DFT results

As on the P site in tetragonal InPd5P (No. 123) (site fraction 1/4) was studied in GGA-PBEsol, where its near-Fermi-level density of states (DOS, window half-width ≈ 0.4 eV) equals 0.212 states/eV per atom.